Computed values

When CoC2N2SeS [Cm] is calculated with r2SCAN+rVV10, the mean distance from the Co site to its 2 nearest neighbours is 1.967 Å.